First-principles data

| Crystal | Symmetry | Case | Method | Result | expt. |
|---|---|---|---|---|---|
| tetragonal Mg₂PtIn₂ | P4/mmm | - | DFT (r2SCAN) | density 7.71 g/cm³; cohesive energy 3.21 eV/atom; states at Fermi level 0.33 per eV per atom | - |
| orthorhombic SmMn₃Sb₃ | Cmcm | - | DFT (r2SCAN) | density 5.87 g/cm³; energy above competing phases 125 meV/atom | - |
| rhombohedral Li₂MoO₃(TeO₃) | R3 | - | DFT (r2SCAN) | density 4.69 g/cm³; energy above competing phases 61 meV/atom; cohesive energy 4.69 eV/atom | Li2MoO3(TeO3) (P21/c): density = 4.548 g/cm³ (X-ray density, X-ray structure determination) |
| monoclinic Sr₃Si₂As₄ | C2/c | - | r2SCAN+rVV10 | density 4.27 g/cm³; energy above competing phases -55 meV/atom; cohesive energy 4.09 eV/atom | - |
| orthorhombic Ba₂AgAuPb₆ | Amm2 | - | DFT (r2SCAN) | density 9.48 g/cm³; energy above competing phases 6 meV/atom; cohesive energy 3.16 eV/atom; states at Fermi level 0.32 per eV per atom | - |
| rhombohedral BeZn₂AsP | R3m | - | DFT (r2SCAN) | density 4.56 g/cm³; energy above competing phases 84 meV/atom; cohesive energy 2.78 eV/atom; states at Fermi level 0.10 per eV per atom | - |
| rhombohedral Cs₁₃S₂ | R-3 | - | DFT (r2SCAN) | density 2.20 g/cm³; cohesive energy 1.43 eV/atom | - |
| KBa2ClF4 | P4/mmm | - | DFT (r2SCAN) | density 3.79 g/cm³; energy above competing phases 167 meV/atom; cohesive energy 4.75 eV/atom | - |
| orthorhombic SrCdC₄ | Fmmm | - | DFT (r2SCAN) | density 4.22 g/cm³; energy above competing phases -18 meV/atom; cohesive energy 5.71 eV/atom; states at Fermi level 0.39 per eV per atom | - |
| cubic RuCuBe₂ | Fm-3m | - | DFT (r2SCAN) | density 7.61 g/cm³; cohesive energy 4.70 eV/atom; states at Fermi level 0.26 per eV per atom | - |
| PbTiS2 | R-3m | - | DFT (r2SCAN) | density 5.92 g/cm³; energy above competing phases 3 meV/atom; cohesive energy 4.54 eV/atom; states at Fermi level 0.53 per eV per atom | - |
| orthorhombic RbBiTi₂O₆ | Imm2 | - | DFT (LDA) | density 6.59 g/cm³ | - |
| monoclinic Hg₃SnF₆ | C2/m | - | DFT (r2SCAN) | density 7.78 g/cm³; energy above competing phases -22 meV/atom; cohesive energy 2.93 eV/atom | - |
| orthorhombic Tl₂Sb | Pnma | spin-restricted | DFT (r2SCAN) | density 9.17 g/cm³; cohesive energy 2.24 eV/atom; states at Fermi level 0.302 per eV per atom | - |
| triclinic KNa(NO₂)₂ | P-1 | - | DFT-PBEsol | density 2.05 g/cm³ | - |
| hexagonal PaPtP | P-6m2 | - | DFT-PBEsol | density 13.71 g/cm³; states at Fermi level 0.43 per eV per atom | - |